Calculated properties

compound  symmetry  system  method  result
monoclinic La2CuP2O  #12  biaxially strained by -1.5% in the (001) plane  WC  density of states within about 0.4 eV of the Fermi energy 0.169 states/eV per atom
tetragonal PtNi8  #139  FM state  HSE  density of states within about 0.4 eV of the Fermi energy 0.373 states/eV per atom; spin polarization near the Fermi level -44.45 %; largest on-site spin moment 1.091 μ_B